First-principles data

Q: What does r²SCAN give for the AlGaSb2(110)–Ga interface?
A: The interfacial energy per unit area (γ_int) is 0.62 J/m².

Q: What does r²SCAN give for the MoPt–a-Al2O3 interface (remark: a learned potential made the glass; this method failed a lab check: effective work function on HfO₂)?
A: The effective work function is 4.650 eV.

Q: What does r²SCAN with HSE06 band edges give for MoNi3 on N-terminated diamond(001) (remark: this method failed its lab check)?
A: The φ_Bn is 2.81 eV and the φ_Bp is 2.48 eV.

Q: What does r²SCAN give for a-Lu0.6Si0.4O1.7/GaN (remark: a learned potential made the glass)?
A: The density ρ of the insulating film is 6.482 g/cm^3 and the high-frequency dielectric constant of the insulator is 3.036.

Q: What does r²SCAN+rVV10 give for SnO2-ended BaSnO3(001) (cubic perovskite type) covered by Au(001) (remark: this method failed a lab check: a work of adhesion's change between two substrates)?
A: The work of separation W_sep is 1.18 J/m², the min(W_sep, 2γ_metal) is 1.18 J/m² and the angle of contact is 99 °.

Q: What does r²SCAN give for the c-BN(001)–Pd3B interface?
A: The interfacial energy per unit area (γ_int) is 3.97 J/m².

Task: estimate the r²SCAN+rVV10 with HSE06 band edges result for YOF(0001) contacted by Tc(0001) (remark: this method failed a lab check: a barrier's change between two metals on one substrate).
Answer: φ_Bn 2.66 eV and φ_Bp 4.00 eV

Task: estimate the r²SCAN+rVV10 with HSE06 band edges result for C2/c SrSiO3(11-1) on I4/mmm Ba4As2O(001).
Answer: valence-band offset (film minus the substrate) -4.74 eV and conduction-band offset (film minus the substrate) 0.59 eV

Q: What does r²SCAN+rVV10 with dielectric-dependent hybrid r²SCAN band edges give for a film of AgInSe2(110) on ZnTe(110) (remark: not checked against measurements)?
A: The valence-band offset (film minus the substrate) is -0.33 eV and the conduction-band offset (film minus the substrate) is -1.58 eV.

Q: What does r²SCAN+rVV10 give for tetragonal YSi2(001) on top of LaSeF(10-10) (remark: this method failed a lab check: work of separation)?
A: The work of separation W_sep is 0.34 J/m².

Task: estimate the r²SCAN+rVV10 result for YSe(100) on top of Sr3V2O8(0001) (remark: this method failed a lab check: work of separation).
Answer: work of separation W_sep 0.69 J/m²

Q: What does r²SCAN+rVV10 give for RhSi(111) on top of ScAl3C3(0001) (remark: this method failed a lab check: work of separation)?
A: The work of separation W_sep is 3.24 J/m².